DFT results

Compound & Case & Method & Remark & Result \\
\hline
amorphous mixed oxide of indium, gallium and zinc in the atomic proportions 1:3:6 & metal atom (of those within 4 Å) whose 1s level changes most at interstitial H (charge +1) & r²SCAN & such values missed their lab check; a learned potential made the glass; some sites include a lasting rearrangement of the glass & average magnitude of C_Q(⁷¹Ga) over 6 such Ga sites 16.9 MHz; absolute ⁷¹Ga C_Q (lowest of 6 sites where that metal is Ga) 9.7 MHz; absolute ⁷¹Ga C_Q (highest of 6 sites where that metal is Ga) 29.7 MHz; SD (1σ) of absolute ⁷¹Ga C_Q values (6 Ga sites) 7.4 MHz \\
InGaZnO$_4$ (amorphous, low density, 4.75 g/cm³) & nearest metal to an H on metal at an O vacancy holding two H (charge 0) & r²SCAN & such values missed their lab check; a learned potential made the glass; some sites include a lasting rearrangement of the glass & absolute ⁷¹Ga C_Q (highest of 8 sites where that metal is Ga) 37.7 MHz; SD (1σ) of absolute ⁷¹Ga C_Q values (8 Ga sites) 10.9 MHz \\
amorphous Ga-Zn oxide (Ga:Zn = 2:1) & nearest metal to an H on metal at interstitial H (charge -1) & HSE06 on r²SCAN geometries & such values missed their lab check; a learned potential made the glass; some sites include a lasting rearrangement of the glass; most sites probably have a lower form & absolute ⁷¹Ga C_Q (highest of 24 sites where that metal is Ga) 36.9 MHz; SD (1σ) of absolute ⁷¹Ga C_Q values (24 Ga sites) 8.6 MHz; mean magnitude of the ⁷¹Ga quadrupole coupling constant C_Q over the 15 sites bonded to 3 O and 1 H 21.3 MHz; mean magnitude of the ⁷¹Ga quadrupole coupling constant C_Q over the 8 sites bonded to 4 O and 1 H 23.0 MHz \\